r2SCAN+rVV10 run on rock-salt BaO with 4 Ca for Ba in 16 formula units, one quasi-random cell, stress-free, space group P1, pseudocubic axes a ≤ b ≤ c (remark: not checked against measurements) finished: lattice constant a = 5.328 Å, cell parameter along the b axis = 5.370 Å, unit cell parameter c = 5.381 Å, V_f.u. = 38.48 Å^3, greatest deviation of any interaxial angle from 90° = 0.4 °
LDA run on wurtzite GaN with Cr on 25% of the cation sites, stress-free, one quasi-random Ga36Cr12N48 cell (remark: not checked against measurements) finished: a = 3.152 Å, c lattice parameter = 5.122 Å
LDA run on BaTiO₃–BaSnO₃ perovskite superlattice with (110) orientation, period of 1 + 1 cation planes, relaxed to zero stress, P4mm symmetry, axes a_pc ≤ b_pc (remark: not checked against measurements) finished: lattice constant a = 3.998 Å, cell parameter along the b axis = 3.998 Å, unit cell parameter c = 4.068 Å, V_f.u. = 65.01 Å^3, average M–X–M angle between connected octahedra = 176.6 °
r2SCAN+rVV10 run on Be+Ti co-substituted rocksalt GaN (cation-site fractions: 16.7% Be, 16.7% Ti), fully relaxed, single Ga₃₂Be₈Ti₈N₄₈ SQS (remark: not checked against measurements) finished: a = 4.206 Å
GGA-PBEsol run on Ca/Si co-substituted AlN in the layered hexagonal phase, kept flat, with cation-site fractions of 16.7% and 16.7%, respectively, epitaxially strained to the (0001) plane of the wurtzite phase at +1% biaxial strain, single Al₃₂Ca₈Si₈N₄₈ SQS (remark: not checked against measurements) finished: a = 3.219 Å, c lattice parameter = 4.543 Å
GGA-PBEsol run on Al₀.₇₅Sc₀.₂₅N in the zinc blende structure with silicon occupying 2.08% of the cation sites and carbon 2.08% of the anion sites, fully relaxed, single Al₃₅Sc₁₂SiCN₄₇ SQS (remark: not checked against measurements) finished: a = 4.494 Å
GGA-PBEsol run on C-substituted o-HfO₂ (Pca2₁, polar) with C on 3.12% of anion sites and compensating vacancies on 3.12% of O sites, fully relaxed Hf₃₂C₂O₆₀ supercell (remark: not checked against measurements) finished: a = 5.221 Å, unit-cell edge b = 4.987 Å, c lattice parameter = 5.072 Å
LDA run on Zn/Hf co-substituted AlN in the layered hexagonal phase, kept flat, with cation-site fractions of 16.7% and 16.7%, respectively, epitaxially strained to the (0001) plane of the wurtzite phase at +2% biaxial strain, single Al₃₂Zn₈Hf₈N₄₈ SQS (remark: not checked against measurements) finished: a = 3.256 Å, c lattice parameter = 4.446 Å
r²SCAN run on wurtzite Zn0.67Mg0.33O with In on 4.17% of the cation sites and compensating vacancies on 2.08% of the cation sites, stress-free, one quasi-random Zn29Mg16In2O48 cell (remark: not checked against measurements) finished: a = 3.279 Å, c lattice parameter = 5.117 Å
GGA-PBEsol run on rock-salt ZnS doped with 50 at.% Ca (cation basis), fully relaxed, single Zn₂₄Ca₂₄S₄₈ SQS (remark: not checked against measurements) finished: a = 5.409 Å
LDA run on In-doped rutile TiO₂ with 2 In replacing Ti and 2 interstitial H per 8 formula units, most favorable arrangement found, cell and ions relaxed, space group Pm, axes referred to ideal rutile, a ≤ b (remark: not checked against measurements) finished: lattice constant a = 4.494 Å, cell parameter along the b axis = 4.798 Å, unit cell parameter c = 3.022 Å, V_f.u. = 32.55 Å^3, greatest deviation of any interaxial angle from 90° = 2.6 °
GGA-PBEsol run on Li+Ta co-substituted rocksalt AlN (cation-site fractions: 4.17% Li, 4.17% Ta), fully relaxed, single Al₄₄Li₂Ta₂N₄₈ SQS (remark: not checked against measurements) finished: a = 4.074 Å
r2SCAN+rVV10 run on Zn+Ge co-substituted rocksalt AlN (cation-site fractions: 8.33% Zn, 8.33% Ge), fully relaxed, single Al₄₀Zn₄Ge₄N₄₈ SQS (remark: not checked against measurements) finished: a = 4.070 Å
r2SCAN+rVV10 run on Sr+Zr co-substituted AlN in the zinc blende structure (cation site fractions: Sr 12.5%, Zr 12.5%), fully relaxed, single Al₃₆Sr₆Zr₆N₄₈ SQS (remark: not checked against measurements) finished: a = 4.581 Å
LDA run on Ce-doped rocksalt Zn₀.₆₇Mg₀.₃₃O with Ce on 4.17% of cation sites and charge-compensating cation vacancies on 4.17%, fully relaxed, single Zn₂₈Mg₁₆Ce₂O₄₈ SQS (remark: not checked against measurements) finished: a = 4.236 Å
r²SCAN run on planar-constrained hexagonal h-AlN doped with Zr on 6.25% of cation sites and charge-balanced by 2.08% cation vacancies, epitaxially strained to the (0001) plane of the wurtzite phase at 0% biaxial strain, single Al₄₄Zr₃N₄₈ SQS (remark: not checked against measurements) finished: a = 3.153 Å, c lattice parameter = 4.456 Å
GGA-PBEsol run on niobium trialuminide (space group I4/mmm), TiAl3-type (D022) structure, under 2 GPa of constant hydrostatic tension finished: lattice constant a = 3.844 Å, unit-cell parameter c = 8.618 Å
GGA-PBEsol run on hexagonal wurtzite GaN with 2.08% anion-site P doping, fully relaxed Ga₄₈PN₄₇ supercell (remark: not checked against measurements) finished: a = 3.196 Å, c lattice parameter = 5.210 Å
LDA run on rutile-structured TiO₂ with 2 indium substituted for titanium and 1 missing oxygen atom per 24 formula units, minimum-energy configuration among those examined, no residual stress, sp. gr. P1, rutile parent-cell axes (a ≤ b) (remark: not checked against measurements; the rutile cell can't hold a distortion that may lower it) finished: lattice constant a = 4.578 Å, cell parameter along the b axis = 4.578 Å, unit cell parameter c = 2.960 Å, V_f.u. = 31.01 Å^3, greatest deviation of any interaxial angle from 90° = 1.0 °
r2SCAN+rVV10 run on Zn+Ge co-substituted AlN in the zinc blende structure (cation site fractions: Zn 16.7%, Ge 16.7%), fully relaxed, single Al₃₂Zn₈Ge₈N₄₈ SQS (remark: not checked against measurements) finished: a = 4.408 Å
r2SCAN+rVV10 run on Ca+Ge co-substituted rocksalt AlN (cation-site fractions: 25% Ca, 25% Ge), fully relaxed, single Al₂₄Ca₁₂Ge₁₂N₄₈ SQS (remark: not checked against measurements) finished: a = 4.375 Å
r2SCAN+rVV10 run on rock salt Al0.75Sc0.25N with As on 2.08% of the anion sites, fully relaxed, single Al₃₆Sc₁₂N₄₇As SQS (remark: not checked against measurements) finished: a = 4.202 Å
LDA run on perovskite-type BaZrO₃ in which germanium replaces 1 of the zirconium atoms in 8 formula units, space group C2/m, zero stress, pseudocubic axes with a ≤ b ≤ c (remark: not checked against measurements; its symmetry isn't settled) finished: lattice constant a = 4.105 Å, cell parameter along the b axis = 4.117 Å, unit cell parameter c = 4.117 Å, V_f.u. = 69.57 Å^3, average M–X–M angle between connected octahedra = 172.5 °, greatest deviation of any interaxial angle from 90° = 0.1 °
GGA-PBEsol run on vacancy-compensated ZrO₂:Al (space group Pca21, 12.5 at.% Al on a cation basis, 3.12% of O sites empty, dopants filling neighboring cation planes ⊥ c in turn), fully relaxed Zr₂₈Al₄O₆₂ supercell (remark: not checked against measurements; the polar phase is strongly distorted) finished: a = 5.235 Å, unit-cell edge b = 5.026 Å, c lattice parameter = 5.038 Å